Computed values

AsSe2 (C2), sheet, 1 layer | r2SCAN+D3(BJ) | electron affinity: 3.44 eV
InBNP (Cm), (010) surface, 4.5 Å film | PBEsol | electron affinity: 4.45 eV